Computed values

Sn2SSe (space group Pmc21), sheet, 3 layers
functional: LDA+SOC
remark: doubtful
conduction band minimum below the vacuum level: 4.07 eV

Sr$_2$SeS (space group P4/nmm), neutral Sr vacancy ($\mathrm{V_{Sr}}$) (next to 1 S and 5 Se), periodic cell with 32 atoms
functional: PBE+D3
remark: doubtful: the moment doesn't fit the electron count, so bands are partly filled on this k-mesh
total spin moment per cell: 1.542 Bohr magnetons
largest local spin magnetic moment μ$_{spin}$: 0.506 Bohr magnetons

calcium indate (space group I4$_1$/amd), Ag substitutional on Ca ($\mathrm{Ag_{Ca}}$), 1 out of 4
functional: DFT-PBEsol
unit cell dimension a: 6.556 Å
unit-cell parameter c: 9.244 Å
average distance from the dopant site to its 4 nearest neighbors: 2.211 Å
relative change in volume per atom: -0.529 %

HfZrCN (space group P3m1)
functional: DFT (LDA)
unit cell dimension a: 3.168 Å
unit-cell parameter c: 5.451 Å

HgZnSSe (space group R3m), neutral Hg vacancy (site 2 of 4), 48-atom cell, from the pure elements
functional: MACE-MPA-0+D3(BJ) (machine-learned potential)
defect formation enthalpy ΔH$_f$: 0.94 eV

Ga6P5As (space group C2)
functional: DFT-PBE
incompressibility: 74 GPa

InAl$_3$C$_3$ (space group P-6m2), neutral native Al interstitial ($\mathrm{Al_{i}}$), 28-atom cell, μ$_i$ = μ$_i$(pure element)
functional: LAK
remark: doubtful: it includes the strain energy of another functional's geometry
defect formation enthalpy ΔH$_f$: -0.73 eV

TiCrSe$_2$ (space group P-3m1)
functional: DFT-PBE
electronic DOS in a window of about ±0.2 eV centered on the Fermi energy: 0.601 states/eV per atom
near-E$_F$ spin polarization: -1.25 %
largest local spin magnetic moment μ$_{spin}$: 3.350 Bohr magnetons